Simulation summary

## IrCp(CO)2/O2/CH3OH thermal ALD process for Ir on Ir(111), doses: 10 Pa for 2 s then 100 Pa for 10 s then 100 Pa for 10 s, with 5 s purges
a mean-field microkinetic model on rev-vdW-DF2 (worse than guessing on published processes) results
remark: this model missed its lab check; the precursor already loosens a ligand as it lands; the model has no sink for the precursor's carbon, so any that stays limits growth; rests on which adsorbates are assumed to crowd each other; the precursor may go on decomposing, so the real window may end far lower; the film may be impure; by-products leave only because the model's crowding weakens their binding
lowest temperature of the ALD window (scanned from 50 to 400 °C): 225 °C

## NiSi2 in Fm-3m, isolated 4.97 nm thick (111) slab, atomic layers: 48, termination: Si on Ni (both faces), unrelaxed first interlayer spacing: 0.78 Å, temperature: 300 K, current direction: [1-21]
PBEsol on rescaled r²SCAN geometries results
remark: not checked against measurements
ballistic conductance per width (Fermi level shifted by -0.2 eV): 28.1 G₀/nm
ballistic conductance per width (Fermi level shifted by -0.1 eV): 30.2 G₀/nm
ballistic conductance per width (Fermi level shifted by +0.1 eV): 33.5 G₀/nm
ballistic conductance per width (Fermi level shifted by +0.2 eV): 36.0 G₀/nm

## product adduct of the vapor-phase abstraction step MoO2Cl2 + H → MoO2Cl + HCl, in the doublet electronic state
ωB97X-D3(BJ) results
entropy at 298 K and 1 bar relative to the separated reactants: -77.9 J/(mol K)
total Hirshfeld charge on the first reactant's atoms: -0.16 e
net spin population on the first reactant's atoms: 0.98

## InP in P63mc, extrinsic stacking fault on (0001)
HSE06 on r²SCAN geometries results
step in an electron's potential energy across the fault (going towards the cation face): -0.052 eV